Calculated properties

## non-crystalline InGaZnO4 formed by cooling at 270 kelvin per picosecond, O atom (of those within 4 Å) whose 1s level changes most at an O vacancy holding two H (charge 0)
r2SCAN ΔSCF results
remark: not checked against measurements; a learned potential made the glass; some sites include a lasting rearrangement of the glass
avg. ΔBE(O 1s) (8 sites, vs. mean O BE of the defect-free film): 0.18 eV
ΔBE(O 1s) relative to the O mean in the defect-free film (min of 8 sites): -0.76 eV
highest O 1s core-level shift among 8 sites, relative to the mean O 1s binding energy of the defect-free film: 0.61 eV
1σ width of the O 1s core-level shift (CLS) distribution for 8 sites: 0.46 eV